As4Se3 (R-3m), at 1.5 GPa by MACE-MPA-0+D3(BJ) (machine-learned potential) (remark: without LO-TO splitting) -> highest zone-center phonon frequency 248 cm-1